Computed values

free-standing (111) slab of polar orthorhombic (Pca21) Hf$_{0.5}$Zr$_{0.5}$O$_2$ with 8 cation layers, polar axis c, Hf and Zr in alternate planes, bare
functional: one-shot HSE06 on r2SCAN+rVV10 orbitals and geometries
remark: not checked against measurements; the k-mesh can miss a band edge
E$_{ea}$ relative to the bulk conduction-band edge (positively polarised face): 0.72 eV
electron affinity E$_{vac}$ − E$_C$ (bulk E$_C$, surface with negative bound polarization charge): 3.83 eV

free-standing (100) slab of antipolar orthorhombic (Pbca) ZrO$_2$ with 12 cation layers, indexed on a 10.1 × 5.3 × 5.1 Å cell, bare
functional: r2SCAN+rVV10
remark: not checked against measurements; the k-mesh can miss a band edge
mean electron affinity χ of the two faces, referenced to the bulk conduction band minimum: 3.37 eV

nonpolar o-phase (Pbcn) HfO$_2$ (110) film with 2 layers of metal ions and vacuum on both sides, indexed on a 4.9 × 5.7 × 5.2 Å cell, bare
functional: r2SCAN+rVV10
remark: not checked against measurements; the k-mesh can miss a band edge
mean electron affinity χ of the two faces, referenced to the bulk conduction band minimum: 1.75 eV